{"formula": "Y₂HfIr₃", "sg": "P4/mmm", "case": "Pt replacing Ir (12-fold site), substitution level 1/27", "xc": "r2SCAN", "unit-cell parameter a [Å]": 3.258, "unit-cell edge length c [Å]": 10.81, "average bond length at the dopant site (12 nearest neighbors) [Å]": 3.057, "change in average atomic volume [%]": 0.167}
{"formula": "BaAu2GaGe", "sg": "I-4m2", "xc": "r2SCAN", "unit-cell parameter a [Å]": 4.624, "unit-cell edge length c [Å]": 10.84}
{"formula": "CaScCu₂Ga₂", "sg": "P3̄m1", "xc": "r²SCAN+D3(BJ)-ATM", "electronic DOS in a window of about ±0.2 eV centered on the Fermi energy [states/eV per atom]": 0.422}
{"formula": "Ti₅In₆", "sg": "Immm", "xc": "r²SCAN+D3(BJ)-ATM", "electronic DOS in a window of about ±0.4 eV centered on the Fermi energy [states/eV per atom]": 0.733}
{"formula": "Zr₃NbC₂N₂", "sg": "P6̄m2", "case": "neutral Zr vacancy (next to 3 C and 3 N), 32-atom host supercell", "xc": "BLYP", "electronic DOS in a window of about ±0.4 eV centered on the Fermi energy [states/eV per atom]": 0.306}
{"formula": "YTaGe", "sg": "P4/nmm", "xc": "SevenNet-0 (machine-learned potential)", "bulk modulus [GPa]": 85}
{"formula": "CoSb₂O₃Br₂", "case": "Pb replacing Sb in a sheet, Pb doping level: 25%", "xc": "r2SCAN", "remark": "not the ground state", "unit-cell parameter a [Å]": 5.175, "unit-cell edge length b [Å]": 8.318, "thickness excluding van der Waals radii [Å]": 6.128, "average bond length at the dopant site (3 nearest neighbors) [Å]": 2.383, "change in the in-plane area per atom [%]": 0.597}
{"formula": "VW", "case": "(001)-oriented film, ~9 Å slab cut parallel to {110} of the cubic parent structure, with Cr occupying the outermost V sites", "xc": "r2SCAN", "work function φ [eV]": 4.76}
{"formula": "WMoSSe₃", "case": "neutral Se vacancy (site 1 of 3) in a sheet, 36-atom host supercell", "xc": "optB88-vdW", "remark": "doubtful", "CBM depth below vacuum [eV]": 4.71}
{"formula": "CoPtNi3Cu2Al7", "sg": "Amm2", "xc": "PBEsol", "electronic DOS in a window of about ±0.4 eV centered on the Fermi energy [states/eV per atom]": 0.337, "electron spin polarization in an energy window around EF [%]": -0.84, "highest spin moment of any atom [μB]": 0.255, "E_mix (ref. Co₂Ni₃Cu₂Al₇ and Pt₂Ni₃Cu₂Al₇, both Amm2) [meV per atom]": 4.974}
{"formula": "ordered Ga₀.₆₂₅Al₀.₃₇₅As", "sg": "R3m", "case": "neutral antisite As on the Ga sublattice (site 3 of 5), 48-atom host supercell", "xc": "HSEsol", "calculated width of the largest electronic gap close to EF [eV]": 0.667, "calculated ε(lowest unoccupied) − ε(highest occupied) [eV]": 0.667}
{"formula": "Zr₂TaSe₆", "case": "neutral antisite Ta on the Zr sublattice in a sheet, supercell size: 36 atoms, reference: pure elements", "xc": "r²SCAN+SOC", "remark": "doubtful: it includes the strain energy of another functional's geometry", "E_f [eV]": 2.06}
{"formula": "Cu₂SnSiF₁₂", "sg": "P1̄", "xc": "r2SCAN", "highest spin moment of any atom [μB]": 0.822, "E_mix (ref. CuSiF₆ and CuSnF₆, both P1̄) [meV per atom]": 10.35}
{"formula": "(111) CaTl₃ surface", "sg": "Pm3̄m", "case": "film 22.0 angstroms in thickness", "xc": "r2SCAN", "electronic DOS in a window of about ±0.2 eV centered on the Fermi energy [states/eV per atom]": 0.548}
{"formula": "(100) CaRuCuSi₂ surface", "sg": "I4̄m2", "case": "film 8.0 angstroms in thickness", "xc": "LDA", "remark": "doubtful: it includes the strain energy of another functional's geometry", "surface formation energy [J/m^2]": 1.66}
{"formula": "WPt₁₂", "sg": "Im3̄", "xc": "PBEsol", "electronic DOS in a window of about ±0.4 eV centered on the Fermi energy [states/eV per atom]": 1.067, "Hill shear modulus [GPa]": 72.36, "E_Hill [GPa]": 199.0, "elastic stiffness coefficient c11 [GPa]": 367.3, "elastic stiffness coefficient c12 [GPa]": 214.3, "elastic stiffness coefficient c44 [GPa]": 69.73}
{"formula": "Y₃CuAl₃Ge₂", "sg": "P31m", "case": "neutral antisite Al on the Ge sublattice, 27-atom host supercell", "xc": "HSE06", "electronic DOS in a window of about ±0.4 eV centered on the Fermi energy [states/eV per atom]": 0.336}
{"formula": "Pb₆SnSe₇", "sg": "C2/m", "case": "neutral antisite Pb on the Se sublattice (site 1 of 4), 42-atom host supercell", "xc": "r2SCAN", "average nearest-neighbor outward relaxation at the defect site [Å]": 0.054, "greatest distance moved by any host atom [Å]": 0.073}
{"formula": "Ga₄PAsSb₂", "sg": "Pmm2", "case": "neutral antisite Ga on the P sublattice, supercell size: 32 atoms, reference: pure elements", "xc": "PET-OMat-S (machine-learned potential)", "E_f [eV]": 1.34}
{"formula": "(112̄0) CaIn₂Ge₂ surface", "sg": "P3̄m1", "case": "film 4.4 angstroms in thickness", "xc": "HSE06", "calculated energy gap [eV]": 0.74}
{"formula": "(112̄0) Sr₂RhZn surface", "sg": "R3m", "case": "film 4.3 angstroms in thickness", "xc": "BLYP", "remark": "doubtful", "work function φ [eV]": 1.37}
{"formula": "U2Co2Sn", "sg": "P4/mbm", "case": "(100) surface, 10.8 Å film", "xc": "PBEsol+SOC", "calculated energy gap [eV]": 0.00}
{"formula": "Fr₂SiCl₆", "sg": "Fm3̄m", "case": "neutral Fr vacancy, 36-atom host supercell", "xc": "HSE06", "calculated width of the largest electronic gap close to EF [eV]": 4.680, "calculated ε(lowest unoccupied) − ε(highest occupied) [eV]": 0.000, "net μ_spin per cell [μB]": 1, "highest spin moment of any atom [μB]": 0.041}
{"formula": "copper(III) fluoride", "sg": "Im3̄", "case": "Pt replacing Cu, substitution level 1/8", "xc": "PBEsol", "remark": "doubtful", "substitutional energy [eV]": -0.76}